compound	symmetry	functional	Fröhlich scattering fraction for holes in the impurity-free crystal at 600 K [%]	best-to-worst-axis S²σ ratio at 600 K from AMSET, at the hole concentration that maximises the best-axis S²σ	maximum p-type power factor along the best axis at 600 K from AMSET [μW/(cm K²)]	AMSET electrical conductivity at 600 K for a hole concentration of 10¹⁹ cm⁻³ [S/cm]	hole drift mobility μ computed using AMSET at a carrier density of 10¹⁹ cm⁻³ and 600 K [cm2/V·s]
Ag$_2$SSe$_2$Sn	Cmc2$_1$	AMSET without the carriers' screening of phonons (r2SCAN's bands fitted to HSE06's, with spin-orbit coupling)	79	7.8	25.5	10	6